Computed values

Crystal  Symmetry  System  Theory  Remark  Calculated band gap [eV]  experiment
YAgOSe  #166  (11-20)-oriented surface, 3.9 Å thick film  PBEsol  -  1.3  -
ScZrTiAl  P4/nmm  -  HSE06  -  0.0  -
PbNb2V2O11  #166  -  HSE06  -  3.7  -
LaIrSbO6  #149  (11-20)-oriented surface, 5.3 Å thick film  HSEsol  -  2.0  -
BeTlSbCl6  #143  -  rev-vdW-DF2  -  3.6  -
PbSe  #194  -  sX-LDA  doubtful: the gap is so narrow that the bands may be crossed or inverted  0.0  PbSe (phase not stated): band gap 0.26 eV (298 K, direct, at L, optical absorption)
Mg3Ir2PdIn3  #189  (10-10)-oriented surface, 19.9 Å thick film  r2SCAN  -  0.0  -
In5Ga3Te2Se4S2  Pm  -  HSE06+D3  -  1.4  -
Co2PtSi2  #127  (100)-oriented surface, 16.5 Å thick film  HSE06  -  0.0  -
Ba2Mg2BiSbH2  #11  -  HSE06  -  1.4  -
NbAu2Ag  R3m  -  HSE06  -  0.0  -
CdZn4O5  I-4  (100) surface, 3.7 Å film  HSE06  -  2.6  -